Simulation summary

Task: estimate the B3LYP-D4/C-PCM with 12 explicit outer waters result for the [Cu(NH3)(H2O)2]⁺ cation in water (T-shaped, singlet).
Answer: avg. d(Cu–NH3) 1.926 Å, mean Cu–O(water) bond distance 2.234 Å, number of hydrogen bonds donated to outer-sphere water molecules 6 and number of H-bonds accepted from outer-shell waters 3

Task: estimate the B3LYP-D4/C-PCM with 12 explicit outer waters result for aqueous [Cu(NH3)2]⁺ (linear, singlet).
Answer: avg. d(Cu–NH3) 1.929 Å, number of hydrogen bonds donated to outer-sphere water molecules 1 and number of H-bonds accepted from outer-shell waters 0.00